Simulation summary

Sn8RhCa4 (Pmm2, no. 25)
functional: DFT-r2SCAN
interband ε2 at 3 eV: 9.5
interband ε2 at 5 eV: 5.4

NiFe3Hf4 (Pmmm, no. 47)
functional: DFT-r2SCAN
plasma frequency ωp: 4.36 eV
Fermi-surface rms average of vF: 4.93 ×10⁵ m/s
product of resistivity and mean free path: 13.2 ×10⁻¹⁶ Ω m²
plasma frequency along the direction where it is lowest: 3.91 eV
maximum plasma frequency: 4.76 eV
ρ × λ (best axis): 10.9 ×10⁻¹⁶ Ω m²